Calculations on the reaction AlMe3 → AlC2H6* + CH3* (AlMe3 = trimethylaluminium) on amorphous SiO2 with 4.1 OH per nm² (1.45 nm² cell, gas at 10 Pa) with transition-state theory on rev-vdW-DF2//r2SCAN+rVV10 (remark: this method missed its lab check on sticking probabilities; one patch of a glass that a learned potential made; the slab has a lower form; with estimated vibrations) yield a log10 k_fwd (k_fwd in s⁻¹, adsorbed reactant) at 250 °C of -12.7.

Calculations on the reaction Mo(CO)6 → Mo(CO)5* + CO at a full inhibitor layer of butanoic acid (bound by nPrCOOH + NH2* → C4H7O2* + NH3; 4.3 per nm²), less one molecule per cell, on amorphous Si3N4 film surface with NH2 and NH site densities of 4.3 and 4.3 nm⁻², respectively (1.16 nm² supercell, gas pressure 10 Pa) with transition-state theory on optB88-vdW//r2SCAN+rVV10 (remark: not checked against measurements; an unconfirmed saddle; its edge-sharing tetrahedra may be unusually reactive; one patch of a glass that a learned potential made; the slab has a lower form; with estimated vibrations) yield a log10 k_fwd (k_fwd in s⁻¹, adsorbed reactant) at 250 °C of -4.2.

Calculations on the reaction Zr(NMe2)4 → Zr(NMe2)3* + NMe2* (Zr(NMe2)4 = tetrakis(dimethylamido)zirconium) at a full inhibitor layer of acetic acid (bound by AcOH → C2H3O2* + ½ H2; 6.7 per nm²) on bare Cu(111) (1.48 nm² cell, gas at 10 Pa) with transition-state theory on rev-vdW-DF2//r2SCAN+rVV10 (remark: not checked against measurements; an unconfirmed saddle; the inhibitors move aside, over an unknown barrier; with estimated vibrations) yield a log10 k_fwd (k_fwd in s⁻¹, adsorbed reactant) at 250 °C of -5.3.

Calculations on the reaction [C5H13O2Si]* + Ru(tmm)(CO)3 → [C5H13O2Si]Ru(tmm)(CO)2* + CO (Ru(tmm)(CO)3 = tricarbonyl(trimethylenemethane)ruthenium) at a full inhibitor layer of trimethoxy(propyl)silane (bound by Si(nPr)(OMe)3 + H* → SiC5H13O2* + CH4O; 1.6 per nm²), less one molecule per cell, on amorphous Ta2O5 with 4.7 OH per nm² (1.27 nm² cell, gas at 10 Pa) with transition-state theory on ωB97M-V//r2SCAN+rVV10 (remark: not checked against measurements; an unconfirmed saddle; one patch of a glass that a learned potential made; the slab has a lower form; with estimated vibrations) yield a log10 k_fwd (k_fwd in s⁻¹, adsorbed reactant) at 250 °C of -5.4.

With transition-state theory on HSE06-D3(BJ)//r2SCAN+rVV10, we obtain for the reaction O-H* + MoCp2H2 → O-MoH2(C5H5)* + CpH (MoCp2H2 = bis(cyclopentadienyl)dihydridomolybdenum) at a full inhibitor layer of acetic acid (bound by AcOH + OH* → C2H3O2* + H2O; 5.4 per nm²) on a-Al2O3 with a surface OH coverage of 7.2 per nm² (1.11 nm² supercell, gas pressure 10 Pa) (remark: not checked against measurements; one patch of a glass that a learned potential made; the reference layer relaxed to a lower form; the slab has a lower form; with estimated vibrations) a log10 k_fwd (k_fwd in s⁻¹, adsorbed reactant) at 250 °C of -29.8.

With transition-state theory on optB88-vdW//r2SCAN+rVV10, we obtain for the reaction HfCp(NMe2)3 → Hf(C5H5)(NMe2)2* + NMe2* (HfCp(NMe2)3 = (cyclopentadienyl)tris(dimethylamido)hafnium) at a full inhibitor layer of benzaldehyde (bound by benzaldehyde → C7H5O* + ½ H2; 2.5 per nm²), less one molecule per cell, on bare Ru(0001) (1.57 nm² cell, gas at 10 Pa) (remark: not checked against measurements; with estimated vibrations) a log10 k_fwd (k_fwd in s⁻¹, adsorbed reactant) at 250 °C of -10.1.

Calculations on the reaction MoOF4 → MoOF3* + F* on a-TiO2 with a surface OH coverage of 4.1 per nm² (1.46 nm² supercell, gas pressure 10 Pa) with transition-state theory on HSE06-D3(BJ)//r2SCAN+rVV10 (remark: r2SCAN+rVV10 missed its lab check on sticking probabilities; a lower path may exist; one patch of a glass that a learned potential made; with estimated vibrations) yield a log10 k_fwd (k_fwd in s⁻¹, adsorbed reactant) at 250 °C of 7.4.

Calculations on the reaction HfCp(NMe2)3 → Hf(C5H5)(NMe2)2* + NMe2* (HfCp(NMe2)3 = (cyclopentadienyl)tris(dimethylamido)hafnium) at a full inhibitor layer of thiophene (bound by thiophene → C4H4S*; 2.7 per nm²) on clean W(110) surface (1.48 nm² supercell, gas pressure 10 Pa) with transition-state theory on rev-vdW-DF2//r2SCAN+rVV10 (remark: not checked against measurements; other bonds change too; with estimated vibrations) yield a log10 k_fwd (k_fwd in s⁻¹, adsorbed reactant) at 250 °C of -3.2.

Calculations on the reaction Hf(NMe2)4 → HfC8H24N4(H)* (in which the surface's O-H bond parts, with what it took from the surface in brackets; Hf(NMe2)4 = tetrakis(dimethylamido)hafnium) at a full inhibitor layer of methanesulfonic acid (bound by MeSO3H + OH* → CH3SO3* + H2O; 4.2 per nm²) on amorphous HfO2 with 6.7 OH per nm² (1.19 nm² cell, gas at 10 Pa) with transition-state theory on HSE06-D3(BJ)//r2SCAN+rVV10 (remark: not checked against measurements; one patch of a glass that a learned potential made; other bonds change too; with estimated vibrations) yield a log10 k_fwd (k_fwd in s⁻¹, adsorbed reactant) at 250 °C of 0.0.

Calculations on the reaction Mo(CO)6 → Mo(CO)5* + CO* at a full inhibitor layer of butylphosphonic acid (bound by BuPO3H2 → PC4H10O3* + ½ H2; 5.9 per nm²) on clean Mo(110) surface (1.54 nm² supercell, gas pressure 10 Pa) with transition-state theory on rev-vdW-DF2//r2SCAN+rVV10 (remark: not checked against measurements; a surface atom is drawn up, over an unknown barrier; from a constrained structure, not a true saddle; its electronic state is in doubt; the inhibitors move aside, over an unknown barrier; with estimated vibrations) yield a log10 k_fwd (k_fwd in s⁻¹, adsorbed reactant) at 250 °C of -64.1.

Calculations on the reaction Si-H* + Hf(NMe2)4 → Si-NMe2* + HfH(NMe2)3 (Hf(NMe2)4 = tetrakis(dimethylamido)hafnium) on 4H-SiC(0001), with one H on each top Si atom (0.98 nm² cell, gas at 10 Pa) with transition-state theory on optB88-vdW//r2SCAN+rVV10 (remark: r2SCAN+rVV10 missed its lab check on sticking probabilities; on the hexagonally stacked one of this polytype's two terraces; with estimated vibrations) yield a log10 k_fwd (k_fwd in s⁻¹, adsorbed reactant) at 250 °C of -10.3.

Calculations on the reaction Si-H* + SiH3(NSi2H6) → Si-NSi2H6* + SiH4 on Si(100)-(2×1) with two H per dimer, one on each dimer atom (1.18 nm² supercell, gas pressure 10 Pa) with transition-state theory on rev-vdW-DF2//r2SCAN+rVV10 (remark: this method missed its lab check on sticking probabilities; the saddle covers only part of the step; with estimated vibrations) yield a log10 k_fwd (k_fwd in s⁻¹, adsorbed reactant) at 250 °C of -4.3.

With transition-state theory on optB88-vdW//r2SCAN+rVV10, we obtain for the reaction aniline → NHPh* + H* (by N-H scission) on hydroxylated wurtzite ZnO(0001), with 5.6 bridging OH per nm² (1.08 nm² cell, gas at 10 Pa) (remark: r2SCAN+rVV10 missed its lab check on sticking probabilities; includes a rearrangement of the surface; the polar slab has an unscreened field) a log10 k_fwd (k_fwd in s⁻¹, adsorbed reactant) at 250 °C of 10.3.